Computed values

formula	system	theory	remark	result
dual cation-doped m-Hf0.5Zr0.5O2 (P21/c) with La on 3.12% and Gd on 3.12% of cation sites and charge-compensating vacancies on 1.56% of O sites	stress-free, one quasi-random Hf15Zr15LaGdO63 cell	r2SCAN+rVV10	-	average Bader charge of La 2.13 e; average Bader charge of Hf 2.72 e; average Bader charge of Zr 2.68 e; average Bader charge of Gd 2.20 e; average Bader charge of O -1.35 e
antipolar Pbca Hf0.5Zr0.5O2 co-doped with 6.25% La and 6.25% Ga on the cation sublattice and charge-compensated by 3.12% vacancies on the O sublattice	stress-free, one quasi-random Hf14Zr14La2Ga2O62 cell	r2SCAN+rVV10	-	average Bader charge of La 2.15 e; average Bader charge of Hf 2.72 e; average Bader charge of Zr 2.68 e; average Bader charge of Ga 2.01 e; average Bader charge of O -1.35 e
La-doped m-ZrO2 (P21/c), 6.25 cat% La, with 1.56% compensating O vacancies	clamped to the polar phase's (001) plane at -1% biaxial strain, in its own lowest orientation, one quasi-random Zr30La2O63 cell	r2SCAN+rVV10	-	average Bader charge of La 2.13 e; average Bader charge of Zr 2.67 e; average Bader charge of O -1.34 e
La-doped m-HfO2 (P21/c), 6.25 cat% La, with 1.56% compensating O vacancies	clamped to the polar phase's (001) plane at +1% biaxial strain, in its own lowest orientation, one quasi-random Hf30La2O63 cell	r2SCAN+rVV10	-	average Bader charge of La 2.14 e; average Bader charge of Hf 2.72 e; average Bader charge of O -1.36 e
polar orthorhombic (Pca21) Hf0.5Zr0.5O2 with La on 12.5% of the cation sites and compensating vacancies on 3.12% of the O sites	(111) film at +2% biaxial strain, one quasi-random Hf14Zr14La4O62 cell	r2SCAN+rVV10	the polar phase is strongly distorted	average Bader charge of La 2.16 e; average Bader charge of Hf 2.73 e; average Bader charge of Zr 2.67 e; average Bader charge of O -1.36 e
antipolar orthorhombic (Pbca) Hf0.5Zr0.5O2 co-doped with 12.5 cat.% La and 12.5 cat.% Ta	stress-free, one quasi-random Hf12Zr12La4Ta4O64 cell	r2SCAN+rVV10	-	average Bader charge of La 2.14 e; average Bader charge of Hf 2.73 e; average Bader charge of Zr 2.69 e; average Bader charge of Ta 3.02 e; average Bader charge of O -1.34 e
La,Gd-codoped polar orthorhombic (Pca2_1) ZrO2 with La on 6.25% and Gd on 6.25% of the cation sites and compensating vacancies on 3.12% of the O sites	stress-free, one quasi-random Zr28La2Gd2O62 cell	r2SCAN+rVV10	the polar phase is strongly distorted	average Bader charge of La 2.14 e; average Bader charge of Zr 2.68 e; average Bader charge of Gd 2.21 e; average Bader charge of O -1.35 e
O-deficient La-doped monoclinic ZrO2 (P21/c), 6.25% of cations replaced by La, 1.56% of O sites vacant to balance the dopant and 3.12% more vacant and uncompensated	stress-free, one quasi-random Zr30La2O61 cell	r2SCAN+rVV10	-	average Bader charge of La 2.04 e; average Bader charge of Zr 2.60 e; average Bader charge of O -1.35 e
lanthanum-doped Hf0.5Zr0.5O2, antipolar orthorhombic phase (Pbca), 6.25% of cation sites doped, 1.56% of oxygen sites vacant as compensation	clamped to the polar phase's (111) plane at -3% biaxial strain, in its own lowest orientation, one quasi-random Hf15Zr15La2O63 cell	r2SCAN+rVV10	-	average Bader charge of La 2.12 e; average Bader charge of Hf 2.72 e; average Bader charge of Zr 2.67 e; average Bader charge of O -1.35 e
non-polar orthorhombic (Pbcn) HfO2 with La on 3.12% of the cation sites, Al on 3.12% of the cation sites and compensating vacancies on 1.56% of the O sites	stress-free, one quasi-random Hf30LaAlO63 cell	r2SCAN+rVV10	-	average Bader charge of La 2.13 e; average Bader charge of Hf 2.73 e; average Bader charge of Al 2.60 e; average Bader charge of O -1.38 e
lanthanum and niobium co-doped ZrO2, monoclinic P21/c polymorph, 6.25% and 6.25% of cation sites respectively	clamped to the polar phase's (001) plane at 0% biaxial strain, in its own lowest orientation, one quasi-random Zr28La2Nb2O64 cell	r2SCAN+rVV10	-	average Bader charge of La 2.14 e; average Bader charge of Zr 2.68 e; average Bader charge of Nb 2.87 e; average Bader charge of O -1.33 e
La,Si-codoped polar orthorhombic (Pca2_1) Hf0.5Zr0.5O2 with La on 12.5% and Si on 6.25% of the cation sites and compensating vacancies on 3.12% of the O sites	stress-free, one quasi-random Hf13Zr13La4Si2O62 cell	r2SCAN+rVV10	-	average Bader charge of La 2.17 e; average Bader charge of Hf 2.71 e; average Bader charge of Zr 2.68 e; average Bader charge of Si 3.31 e; average Bader charge of O -1.38 e